{"formula": "diffusion of subsurface F toward the Si-terminated tetragonal MoSi₂(112) surface", "case": "subsurface (up to 2.15 Å deep) → surface, most stable site of each, for the weakest-bound F at 9.7 atoms/nm² (8/cell), others still adsorbed", "xc": "r²SCAN+rVV10 on rescaled rev-vdW-DF2 geometries", "remark": "not checked against measurements; a whole plane shifted sideways, so it may depend on the slab's size; a lower route may have been missed", "overall activation energy (no ZPE) [eV]": 0.85}
{"formula": "hydrogen-terminated silicon (110) with one Si-H bond per top-layer atom", "case": "etch step (*Si)(*SiH)2Si• + Br2(g) → (*Si)(*SiH)2SiBr + Br(g) (the dangling bond taking Br from Br2), supercell cross-section 1.25 nm²", "xc": "HSE06-D3(BJ)//r²SCAN+rVV10", "remark": "this method missed its lab check on barriers; no saddle was found; semilocal DFT tends to lower or remove radicals' barriers", "overall activation barrier including desorption (largest uphill energy difference from any state to a later one) [eV]": 0.46}
{"formula": "β-Si3N4(0001) with 6.0 NH2 and 6.0 NH per nm²", "case": "reaction N-H* + HfBr4 → N-HfBr3* + HBr (first ligand exchange), 1.50 nm² cell", "xc": "r²SCAN+rVV10", "remark": "this method missed its lab check on barriers; a lower path may exist; the path ends above the lowest product, and the step's own rise may be far lower", "overall barrier height, largest energy difference between any state and a later, higher one, counting desorption [eV]": 1.18}
{"formula": "fluorinated β-Ga₂O₃(010), θ(F) = 11.6 nm⁻²", "case": "ligand transfer F* + AlCl(CH3)2 → Cl* + AlF(CH3)2, which hands Cl to a top Ga atom (originally bonded to 3 F and 2 O), 1.37 nm^2 surface supercell", "xc": "ωB97M-V//r²SCAN+rVV10", "remark": "r2SCAN+rVV10 missed its lab check on barriers; a higher saddle may lie on the way; a lower path may exist; a more strongly bound state lies off this path; the ligand ends on another atom; the surface is metastable, as it has a lower form", "maximum energy climb along the path through desorption, from any state to a later one [eV]": 1.73}
{"formula": "hydroxylated α-Al2O3(0001), with 15.3 bridging OH per nm²", "case": "reaction O-H* + Fe(iPr-amd)2 → O-Fe(iPr-amd)* + HiPr-amd (first ligand exchange; iPr-amd = N,N'-diisopropylacetamidinato), 1.37 nm² cell", "xc": "rev-vdW-DF2//r²SCAN+rVV10", "remark": "r2SCAN+rVV10 missed its lab check on barriers", "overall barrier height, largest energy difference between any state and a later, higher one, counting desorption [eV]": 0.77}